Formula & Case & Functional & Remark & Base-10 logarithm of the reaction probability per incident gas molecule at 300 °C, if not blocked by the layer \\
\hline
the reaction Si3H8* → SiH3SiH2* + SiH3* on Si-terminated C54-TiSi2(111) precovered with 10.3 Cl per nm² & 1.36 nm² cell & harmonic transition-state theory on r²SCAN+rVV10//rev-vdW-DF2 & the same calculation in rev-vdW-DF2 missed its lab check on clean surfaces' barriers; the layer has a lower arrangement that the search missed; the saddle has no imaginary mode on a rigid slab; the surface itself rearranges; counts from the reactant's rearranged layer; the top may be too high, as its layer is in a higher form than the reactant's; may include a further rebuilding of the surface & -26.7 \\